La3ScAs4 (Pm-3m) was studied in PET-OMAD-S (machine-learned potential), where its mixing energy relative to ScAs and LaAs in the Fm-3m structure equals 92.02 meV per atom.